First-principles data

trigonal ReTe2 (P-3m1); HSE; largest spin moment on one atom: 1.848 μB
tetragonal Sr2LuV3O8 (P4mm); r²SCAN; largest spin moment on one atom: 1.880 μB
triclinic SrCo3O4 (P1); PBE+U; largest spin moment on one atom: 2.620 μB
PbMn3SnO9 (Cc); r²SCAN; largest spin moment on one atom: 3.630 μB